First-principles data

We ran RPBE//r²SCAN+rVV10 on the reaction NH3 → NH2* + H* (dissociative adsorption) on (0001) face of ruthenium with 0.25 monolayer of atomic oxygen in a (2×2) superstructure on threefold hcp sites (surface cell area 1.01 nm²) (remark: not checked against measurements) and found that its E_ads before reaction (negative = bound) is -0.88 eV, its reaction energy relative to the separated reactants is 0.44 eV and its ΔE_rxn from the separated reactants to the product, at the most favourable site found is -0.17 eV.
When Co in an interstitial position (Co(i)) in 4H-SiC (space group P63mc) (N↑ − N↓ equivalent to 2 μB at q = +1 and 1 μB at q = 0, higher-lying local minimum at q = 0) is calculated with HISS (remark: one charge is never the lowest (negative U); a lower electronic state was found; such values missed their lab check), the optical ionization energy (vertical) for electron detrapping from charge 0 is 1.97 eV and the vertical photoluminescence energy for hole capture at charge 0 is 1.71 eV.
We ran DD-PBE0 on r²SCAN geometries on an extra Ag atom in amorphous As2Se3 (charge -1, Fermi level at mid-gap, mean over cells' lowest sites) (remark: not checked against measurements; a learned potential made the glass; the guest binds to a flaw of the glass in some cells) and found that its solution energy (atomic Ag reference) is -2.50 eV.
When dissociative electron capture by gaseous MoBr2 to give MoBr⁻ and atomic bromine is calculated with PBE0-D3(BJ)//ωB97X-D3(BJ) (remark: not checked against measurements), the thermochemical reaction threshold ΔE(0 K) is 2.02 eV.
We ran RPBE on rescaled r²SCAN geometries on a self-supporting film (orientation (100), thickness 1.35 nm) of Ir (space group Fm-3m) (7 ML, T = 300 K, I ∥ [011]) (remark: not checked against measurements) and found that its ballistic conductance per unit width at E − EF = -0.2 eV is 30.7 G₀/nm, its ballistic conductance per unit width at E − EF = -0.1 eV is 30.1 G₀/nm, its ballistic conductance per unit width at E − EF = +0.1 eV is 29.8 G₀/nm and its ballistic conductance per unit width at E − EF = +0.2 eV is 30.4 G₀/nm.
When an O atom (bonded to 4 In; 2.79 Å from the defect) at interstitial H (charge +1; as a hydroxyl; nearest metals In at 2.6 Å, In at 2.7 Å, In at 2.7 Å, In at 2.8 Å and In at 3.0 Å) in amorphous ternary oxide containing indium and zinc in a mole ratio of 5 to 1 is calculated with r2SCAN (remark: not checked against measurements; a learned potential made the glass; without the cell's charged background, about 0.2 eV higher per unit of positive charge; with the core hole its sign may differ), the initial-state oxygen 1s core-electron binding energy minus its mean value in the film without defects is 0.22 eV and the initial-state O 1s core-level binding energy shift relative to the same atom in the defect-free structure is 0.10 eV.
When atomic Cl adsorbed on Ni/Si-terminated NiSi(010) (axes b < a < c) is calculated with r²SCAN+rVV10//rev-vdW-DF2 (remark: the same calculation in rev-vdW-DF2 missed its lab check on binding energies), the G_ads (harmonic), 10 Pa, 200 °C is -2.79 eV, the G_ads (harmonic), 10 Pa, 300 °C is -2.59 eV and the G_ads (harmonic), 10 Pa, 400 °C is -2.39 eV.
When H2 adsorbed on TiN(111), with a full layer of NH in the places of the next N (coverage 1.08 per nm², intact) is calculated with r²SCAN+rVV10 (remark: an idealized termination), the smallest interatomic distance between non-bonded adsorbate H and surface Ti atoms is 3.55 Å and the largest change in hydrogen-hydrogen bond length on adsorption is 0.004 Å.
When t-phase ZrO2 (space group P42/nmc) with 12.5 cation% Ce (zero pressure, one Zr28Ce4O64 SQS) is calculated with r²SCAN+rVV10, the smallest pseudocubic lattice constant is 5.125 Å, the intermediate pseudocubic lattice constant is 5.127 Å and the largest pseudocubic lattice parameter is 5.231 Å.
When the reaction Si-O + HCl → Si-Cl + H-O of one molecule with one Si-O bond in phosphorus-doped oxide (PSG) with 1 P per 8 Si (Si32P4O74 cell) (before the molecule approaches to attack Si with 4 O neighbours, at one 1.63 Å bond chosen for a low-lying transition state, the departing O joined to 2 Si at 127° to the bond) is calculated with r²SCAN+rVV10 (remark: the glass is a bond-switching model), the Bader effective charge of the Si being attacked is 3.27 e and the net Bader charge on the departing O is -1.62 e.
We ran harmonic transition-state theory on RPBE//rev-vdW-DF2 on the Ir(CH2CHCH2)(CO)3 + H → Ir(CO)3 + CH3CHCH2 reaction with all species adsorbed on Al/Ir-terminated IrAl(110) (remark: only an estimate, as no saddle converged) and found that its log10 of the forward reaction rate per site in s⁻¹ at unit coverages and 200 °C is 7.3, its log10 of the forward reaction rate per site in s⁻¹ at unit coverages and 300 °C is 8.4, its log10 of the forward reaction rate per site in s⁻¹ at unit coverages and 400 °C is 9.2 and its log10 of the site-normalized backward rate constant in s⁻¹ at unit coverages, 300 °C is 3.8.
We ran transition-state theory on optB88-vdW//r²SCAN+rVV10 on the reaction SiMe2(nBu)(NMe2) → SiMe2(nBu)* + NMe2* (SiMe2(nBu)(NMe2) = butyl(dimethylamino)dimethylsilane) on clean (110) facet of W (surface cell area 1.13 nm², p = 10 Pa) (remark: r2SCAN+rVV10 missed its lab check on sticking probabilities; a lower path may exist; crowded by its periodic images; with estimated vibrations) and found that its log10 of the surface reaction rate constant relative to the adsorbed state, k in s⁻¹, T = 250 °C is 4.9.
When HiPr-amd adsorbed on Al/Co-terminated CoAl(110) (HiPr-amd: N,N'-diisopropylacetamidine) is calculated with RPBE//rev-vdW-DF2 (remark: the same calculation in rev-vdW-DF2 missed its lab check; the program warned about an electronic state), the binding energy to the surface (negative if bound) is 0.53 eV and the ΔEf (vs. CH4(g), NH3(g), H2(g)) is 8.78 eV.
When the reaction [C4H10O3P]* + MoO2Cl2 → Cl* + [C4H10O3P]MoO2Cl* at a full inhibitor layer of butylphosphonic acid (bound by BuPO3H2 → PC4H10O3* + ½ H2; 5.4 per nm²), less one molecule per cell, on clean (111) facet of Cu (1.48 nm² surface unit cell) is calculated with r²SCAN+rVV10 (remark: not checked against measurements; the reference layer relaxed to a lower form), the ΔE, separated reactants → adsorbed products is -1.01 eV.
When interstitial Cl in amorphous Ga-Zn oxide (Ga:Zn = 1:2) (at a site where it rests at charge -1 as a chloride ion, with Cl bonded to Zn at 2.41 Å, Zn at 2.42 Å, Zn at 2.47 Å, Fermi level at the conduction band minimum, against ½Cl2) is calculated with HSE06 (remark: a learned potential made the glass; not checked against measurements; one site in one model), the energy required to form the defect in charge state -1 is -1.77 eV.
We ran r²SCAN+rVV10 on the band of the scissor of NH2 bonded to Al (6 modes per cell) at the reacting site before the step N-H* + HfCl4 → N-HfCl3* + HCl on (10-10) face of AlN whose topmost Al atoms each carry one NH2 and whose topmost N atoms each carry one H (0.9 nm² supercell) and found that its ν̃_harm of the band's lowest-wavenumber component is 1557 cm^-1 and its harmonic frequency ω of the band's highest-frequency mode is 1591 cm^-1.
When the mean spectrum of 8 random O atoms in amorphous oxide with a metal composition of In:Ga:Zn = 1:2:1 (quenched, defect-free, sample ID 2, 1 eV broadening applied, energy calibrant: measured ZnO peak) is calculated with LAK with a full core hole on r²SCAN geometries (remark: not checked against measurements; a learned potential made the glass), the σ_peak (O K-edge absorption, 1st of 2 peaks) is 0.88 Mb and the oxygen K-edge photoabsorption cross section at peak 2 of 2 is 0.80 Mb.
We ran DD-PBE0 on HSE06 geometries on a vacancy–Li defect pair (v(O)–Li(Zn)) in InGaZnO4 (space group P2/m) (Ga and Zn ordered in rows, charge 0, spin 1/2, on the O site with 3 In and 1 Zn at a mean 2.12 Å, about Cs symmetry, nucleus: In with 6 O at 2.14 to 2.21 Å, 5.79 Å from the atom with the most spin) (remark: this charge is never the stable one) and found that its ¹¹⁵In nuclear quadrupole coupling constant is 151 MHz and its net spin within the atom's Voronoi cell is 0.002 electrons.
We ran ωB97M-V//ωB97X-D3(BJ) on the gas-phase dissociation Ir(iPr-amd)(CO) → Ir(iPr-amd) + CO (iPr-amd: N,N'-diisopropylacetamidinato) (remark: not checked against measurements; far from the other functionals) and found that its bond dissociation energy at 0 K is 2.99 eV.
We ran r²SCAN ΔSCF on r²SCAN+rVV10 geometries on a surface O atom (bonded to Si, and to Zr of the adsorbate; 0.3 Å below the adsorbate-free surface's top heavy atom) beside the adsorbed product of the step O-Zr(C5H5)(NMe2)2* + H → O-Zr(C5H5)(NMe2)* + HNMe2 (earlier: ZrCp(NMe2)3 binds at O-H and loses NMe2 as HNMe2) on (101)-oriented α-cristobalite SiO2 with a single-silanol surface concentration of 4.9 × 10¹⁴ cm⁻² (coverage 0.61 × 10¹⁴ cm⁻²) (remark: its lab check passed, but had no case like this; the product may have lower forms) and found that its O 1s core-level binding energy (CLBE, from the surface's pre-adsorption vacuum level, aligned to one measured peak) is 536.26 eV, its O 1s CLS relative to the substrate component is -1.71 eV, its ΔBE_initial(O 1s) vs. substrate peak is -0.96 eV and its final-state component of the O 1s CLS (referenced to the substrate line) is -0.75 eV.
We ran CCSD(T)//ωB97X-D3(BJ) on gaseous GaMe2(NSi2H6) (name: (disilylamido)dimethylgallium) (remark: not checked against measurements) and found that its adiabatic ionization potential is 8.68 eV, its electron affinity E(optimized neutral) − E(optimized anion) is 0.36 eV and its vertical detachment energy of the anion is 1.42 eV.
When the dissociation of Ta((CH3)3CN)* into Ta* and (CH3)3CN* on Al-terminated Al3Ta(110) is calculated with RPBE//rev-vdW-DF2 (remark: this method puts whole depositions too far uphill), the reaction energy E_rxn, non-interacting separate adsorbates is 1.04 eV.
We ran HSE06 ΔSCF on r²SCAN+rVV10 geometries on a surface Ti atom (bonded to F and 5 O; 1.8 Å below the surface's top heavy atom; one of 6 alike) of fluorinated (110)-oriented rutile TiO2 with surface F densities of 5.2 nm⁻² (terminal) and 5.2 nm⁻² (bridging) (remark: its lab check passed, but had no case like this; one of several forms of this termination; the surface is metastable, as it has a lower form; its calibration, in a metal, may not carry over; less sure for a transition metal in a compound) and found that its titanium 2p3/2 ionisation energy referred to the vacuum level and calibrated against one measured line is 465.82 eV.
We ran ωB97M-V//ωB97X-D3(BJ) on AlCl⁻ formation through loss of neutral SiH3 in DEA to gaseous Al(SiH3)Cl (remark: not checked against measurements) and found that its thermochemical reaction threshold ΔE(0 K) is 0.86 eV.